First-principles data

EV93 gives ordered inverse spinel Mg2TiO4 a calculated minimum direct energy gap of 3.645 eV.
r2SCAN+D3(BJ) predicts that C6H8Ga2O4 (P-1) has a calculated minimum direct energy gap of 3.807 eV.
r2SCANh predicts that ordered Ta1.5Nb0.5O3 (P-1) (+2.4% uniaxial strain along [100]) has a calculated minimum direct energy gap of 1.101 eV.
DFT-HSE06 gives CaHg3STe3 (Amm2) a calculated minimum direct energy gap of 0.298 eV and a directionally averaged hole effective mass (harmonic mean) of 0.265 m_0.
HSE06+D3 predicts that Hf2SnSSe5 (P3m1) (-2% biaxial strain in the (0001) plane) has a calculated minimum direct energy gap of 1.673 eV, a directionally averaged hole effective mass (harmonic mean) of 0.274 m_0, an energy relative to the unstrained structure of 9.846 meV atom⁻¹ and a mean in-plane stress (negative in compression) of -3.119 GPa.
DFT-HSE06 gives NiGeO2 (P1) a calculated minimum direct energy gap of 1.803 eV.
DFT-HSE06 predicts that Pb8S5SeTe2 (P2/m) (+1.5% uniaxial strain along [001]) has a calculated minimum direct energy gap of 0.671 eV, an energy relative to the unstrained structure of 0.500 meV atom⁻¹ and an axial stress under uniaxial loading (tensile positive) of 0.793 GPa.
B1WC predicts that ordered Cs0.75Na0.25Se (Immm) (on the lattice of Cs3NaTe4) has a calculated minimum direct energy gap of 1.917 eV.
B3PW91 gives Cs3RbSe2 (P-4m2) a calculated minimum direct energy gap of 3.080 eV.
DD-RSH-CAM gives CuC2N3 (Cmcm) a calculated minimum direct energy gap of 4.905 eV and a median optical transition energy of 8.497 eV.
DFT-PBEsol predicts that Sn5SiN8 (R-3m) has a calculated minimum direct energy gap of 0.488 eV.
HSE06+D3(BJ) gives S (C2221) a calculated minimum direct energy gap of 2.846 eV.
vdW-DF-C09 predicts that SnSe (P21/m) (-1% uniaxial strain along [100]) has a calculated minimum direct energy gap of 0.598 eV. Measurements on unstrained SnSe (orthorhombic, Pnma) find a smallest direct gap of 1.2 eV (300 K).
DFT-HSE06 gives tin mercury sulfide (SnHg3S4) (P-43m) a calculated minimum direct energy gap of 1.633 eV, a directionally averaged hole effective mass (harmonic mean) of 0.916 m_0, a C11 of 62.07 GPa, a C12 of 47.63 GPa and a C44 of -1.67 GPa.
mTASK gives NaGeSb (P63mc) a calculated minimum direct energy gap of 1.606 eV.
DFT-HSE06 gives Sn2Ge5Se3Te4 (Cm) (+3% biaxial strain in the (100) plane) a calculated minimum direct energy gap of 0.328 eV.
rVV10 predicts that C2H12N12O4 (C2/c) (at 2 GPa) has a calculated minimum direct energy gap of 1.974 eV.
r2SCANh predicts that Na2Pt4SeS5 (Cm) has a calculated minimum direct energy gap of 1.820 eV.
MN12-SX gives Au2AsPO8 (P-4) a calculated minimum direct energy gap of 4.096 eV.
DFT-HSE06 gives beryllium cadmium telluride (BeCd5Te6) (P3m1) (+2.4% biaxial strain in the (11-20) plane, other dimensions held) a calculated minimum direct energy gap of 1.425 eV.
SOGGA predicts that C5H5NTe3 (P-1) has a calculated minimum direct energy gap of 0.502 eV.
DFT-HSE06 predicts that TaMnCoAl intermetallic (F-43m) (+1.6% biaxial strain in the (110) plane) has a calculated minimum direct energy gap of 1.319 eV, an energy relative to the unstrained structure of 9.911 meV atom⁻¹ and a mean in-plane stress (negative in compression) of 7.562 GPa.
HSEsol predicts that HfZr2GeS8 (C222) has a calculated minimum direct energy gap of 1.225 eV.
DFT-HSE06 gives weberite-type La3TaO7 a calculated minimum direct energy gap of 5.054 eV. In the lab, it shows a band gap of 4.6 eV (orthorhombic weberite).
PBE0 gives lithium calcium lead chloride (Li2CaPbCl6) (R3) (+3% uniaxial strain along [0001], other dimensions held) a calculated minimum direct energy gap of 6.108 eV.
RS-DDH gives magnesium telluride (MgTe) (P42/mnm) a calculated minimum direct energy gap of 3.575 eV and a median optical transition energy of 6.178 eV. As measured, MgTe (zincblende, F-43m) has a band gap of 3.4 eV (direct, low temperature).
vdW-DF-cx predicts that Ga4Te2SeS (Pm) (+2% uniaxial strain along [010]) (remark: doubtful: the cells may differ in a second way, such as a distortion that only some of them made, so their differences needn't come from the stated change) has a calculated minimum direct energy gap of 0.356 eV.
PBEsol+D3(BJ) predicts that Cd4SSe2Te (P-4m2) (+1% uniaxial strain along [001]) has a calculated minimum direct energy gap of 0.326 eV.
N12-SX predicts that a sheet of hafnium zirconium titanium selenide (HfZrTi2Se8) (+1% uniaxial strain in its plane, at right angles to a shortest lattice vector, other dimensions held) has a calculated minimum direct energy gap of 0.656 eV.
DFT-r2SCAN gives MgAlInGeO6 (R3) (on the lattice of MgAlInSnO6) a calculated minimum direct energy gap of 3.298 eV.
GFN1-xTB (tight binding) gives 21R-SiC (+4.5% shear strain between [1-100] and [11-20]) a calculated minimum direct energy gap of 2.879 eV. In experiments on unstrained SiC (cubic, F-43m), the smallest direct gap is 6.0 eV (300 K).
vdW-DF3-opt1 predicts that C8O4Te2 (Pnnm) has a calculated minimum direct energy gap of 0.847 eV.